Calculated properties

r2SCAN ΔSCF on r2SCAN+rVV10 geometries gives a surface Zr atom (bonded to 6 O, and to N of the adsorbate; 1.3 Å below the adsorbate-free surface's top heavy atom) beside intact adsorbed (3-aminopropyl)triethoxysilane on OH-terminated m-ZrO₂(-111) (4.5 bridging OH nm⁻²) (coverage 0.75 × 10¹⁴ cm⁻²) (remark: its lab check passed, but had no case like this; a bond of the surface opens; less sure for a transition metal in a compound) a ΔEB(Zr 3d5/2) relative to the substrate line of 0.16 eV, a Zr 3d5/2 initial-state shift vs. the substrate line of 0.14 eV and a final-state term of ΔEB(Zr 3d5/2) relative to the substrate peak of 0.02 eV.
HSE06 ΔSCF on r2SCAN+rVV10 geometries gives a Zr atom (bonded to 4 N, and to 3 N of the surface) of intact adsorbed Zr(NMe2)4 on adsorbate-free β-Si₃N₄(0001) (coverage 0.67 × 10¹⁴ cm⁻²) (remark: not checked against measurements; the surface is metastable, as it has a lower form; partly dissociated, with a bond stretched by over 18%; less sure for a transition metal in a compound) a ΔEB(Zr 3d5/2) vs. Zr bonded to 4 N in the free Zr(NMe2)4 molecule of 1.91 eV.
HSE06 ΔSCF on r2SCAN+rVV10 geometries gives a Zr atom (in Cl3Zr; bonded to 3 Cl, and to 3 O of the surface) of the adsorbed product of the step O-H* + ZrCl4 → O-ZrCl3* + HCl on hydroxylated w-ZnO(10-10), 3.0 OH_t + 3.0 OH_b + 3.0 H₂O per nm² (coverage 0.75 × 10¹⁴ cm⁻²) (remark: not checked against measurements; the product may have lower forms; less sure, as electrons probably drifted into a level that the hole pulls down; less sure for a transition metal in a compound) a Zr 3d5/2 binding energy shift relative to Zr bonded to 4 Cl in gas-phase ZrCl₄ of -2.32 eV.
HSE06 ΔSCF on r2SCAN+rVV10 geometries predicts that a Zr atom (in C11H24N3Zr; bonded to 3 N and 5 C, and to O of the surface) of reacted ZrCp(NMe2)3 (turned into C11H24N3Zr (with H from the slab, on O)) on Si0.5Ge0.5(100), with OH on each dimer's Si and H on its Ge, on alternate sides of the row (coverage 0.82 per nm²) (remark: not checked against measurements; one random arrangement of the alloy; other products may be lower; less sure, as electrons probably drifted into a level that the hole pulls down; less sure for a transition metal in a compound) has a Zr 3d5/2 core-level binding-energy shift relative to Zr bonded to 3 N and 5 C in gaseous ZrCp(NMe2)3 of -0.26 eV.
HSE06 ΔSCF on r2SCAN+rVV10 geometries gives a Zr atom (bonded to 4 N, and to F of the surface) of intact adsorbed Zr(NMe2)4 on (101) facet of SiO₂ in the α-cristobalite phase capped with 4.9 F per nm² (coverage 0.61 × 10¹⁴ cm⁻²) (remark: not checked against measurements; at best metastable, as a reacted form is lower; less sure for a transition metal in a compound) a ΔEB(Zr 3d5/2) vs. Zr bonded to 4 N in the free Zr(NMe2)4 molecule of 1.22 eV.
HSE06 ΔSCF on r2SCAN+rVV10 geometries gives a Zr atom (in C9H17N2Zr; bonded to 2 N and 5 C, and to 2 O of the surface) of the adsorbed product of the step O-H* + ZrCp(NMe2)3 → O-Zr(C5H5)(NMe2)2* + HNMe2 on hydroxylated (-111) face of monoclinic-phase HfO₂ bearing 2.3 terminal and 2.3 bridging OH groups per square nanometer (coverage 0.76 × 10¹⁴ cm⁻²) (remark: not checked against measurements; the product may have lower forms; less sure for a transition metal in a compound) a Zr 3d5/2 core-level binding-energy shift relative to Zr bonded to 3 N and 5 C in gaseous ZrCp(NMe2)3 of 0.67 eV.
PBEsol ΔSCF on r2SCAN+rVV10 geometries gives a Zr atom (bonded to 4 N, and to As of the surface) of intact adsorbed Zr(NMe2)4 on bare (110) face of GaAs (coverage 0.74 × 10¹⁴ cm⁻²) (remark: not checked against measurements; less sure, as electrons probably drifted into a level that the hole pulls down; less sure for a transition metal in a compound) a ΔEB(Zr 3d5/2) vs. Zr bonded to 4 N in the free Zr(NMe2)4 molecule of 0.61 eV.
r2SCAN ΔSCF on r2SCAN+rVV10 geometries gives a Zr atom (bonded to 4 Cl, and to 2 F of the surface) of intact adsorbed ZrCl4 on Si(100)-(2×1), with one F on each dimer atom (coverage 0.85 per nm²) (remark: not checked against measurements; at best metastable, as a reacted form is lower; less sure, as electrons probably drifted into a level that the hole pulls down; less sure for a transition metal in a compound) a Zr 3d5/2 binding energy shift relative to Zr bonded to 4 Cl in gas-phase ZrCl₄ of -0.98 eV and a screening term in ΔEB(Zr 3d5/2) relative to Zr bound to 4 Cl in ZrCl₄(g) of -1.42 eV.
HSE06 ΔSCF on r2SCAN+rVV10 geometries gives a Zr atom (in C7H12NOZr; bonded to O, N and 5 C, and to O of the surface) of the adsorbed product of the step O-Zr(C5H5)(NMe2)2* + H2O → O-Zr(C5H5)(NMe2)(OH)* + HNMe2 (earlier: ZrCp(NMe2)3 binds at O-H and loses NMe2 as HNMe2) on OH-terminated amorphous Ta₂O₅ (4.7 OH nm⁻²) (coverage 0.79 × 10¹⁴ cm⁻²) (remark: not checked against measurements; one small patch, and a learned potential made the glass; the surface is metastable, as it has a lower form; the product may have lower forms; less sure for a transition metal in a compound) a Zr 3d5/2 core-level binding-energy shift relative to Zr bonded to 3 N and 5 C in gaseous ZrCp(NMe2)3 of 0.41 eV.
r2SCAN ΔSCF on r2SCAN+rVV10 geometries gives a Zr atom (in C12H33N4Zr; bonded to 4 N, and to 2 O of the surface) of reacted Zr(NEtMe)4 (turned into C12H33N4Zr (with H from the slab, on Ga and O)) on OH-terminated amorphous InGaZnO₄ (6.9 OH nm⁻²) (coverage 0.43 × 10¹⁴ cm⁻²) (remark: not checked against measurements; one small patch, and a learned potential made the glass; the surface is metastable, as it has a lower form; other products may be lower; less sure for a transition metal in a compound) a core-level Zr 3d5/2 binding-energy shift (relative to Zr bonded to 4 N in gaseous Zr(NEtMe)4) of 0.19 eV, an initial-state part of the Zr 3d5/2 shift (relative to Zr bonded to 4 N in gaseous Zr(NEtMe)4) of 0.94 eV and a final-state (screening) part of the Zr 3d5/2 shift (relative to Zr bonded to 4 N in gaseous Zr(NEtMe)4) of -0.75 eV.